Computed values

HSE06 predicts that Nb on Zr's site next to a vacancy of O in monoclinic ZrO2 (P21/c) (charge +2, spin 1/2, on the O site with 3 Zr at a mean 2.09 Å, about C1 symmetry, nucleus: Zr with 6 O at 2.04 to 2.24 Å, 3.57 Å from the atom with the most spin) (remark: hardly checked against measurements for such a metal; the isotropic part is numerically unsure by about 3 MHz; the isotropic part lacks core polarization) has an isotropic ⁹¹Zr hyperfine coupling a of 7.11 MHz. PBEsol on HSE06 geometries predicts that Ta at the Hf position neighboring Sc at the Hf position in HfZrO4 (HZO) (Pc) (polar orthorhombic phase, Hf and Zr in alternate (001) planes, charge -1, spin 1/2, about C1 symmetry, nucleus: Zr with 7 O at 2.04 to 2.26 Å, 3.44 Å from the atom with the most spin) (remark: hardly checked against measurements for such a metal; the isotropic part is numerically unsure by about 3 MHz; the isotropic part lacks core polarization) has an isotropic ⁹¹Zr hyperfine coupling a of -6.92 MHz.